{"formula": "CaPd2SbSn", "sg": "P4/nmm", "case": "Mössbauer hyperfine parameters of 121Sb", "xc": "r2SCAN", "isomer shift against InSb (Sb) [mm/s]": 1.56, "quadrupole coupling (Sb) [mm/s]": -0.64, "field gradient Vzz (Sb) [×10²¹ V/m²]": 1.45, "field gradient's asymmetry (Sb)": 0.00}